{"formula": "Cu2SiSe3", "sg": "Imm2", "xc": "PBEsol", "elastic Debye temperature θD [K]": 290.1}
{"formula": "anhydrous magnesium sulfate", "sg": "I-4", "case": "ε_[001] = +0.5%, uniaxial", "xc": "PET-OMat-S (machine-learned potential)", "elastic strain energy [meV per atom]": 0.025, "tension-positive uniaxial stress [GPa]": 0.075}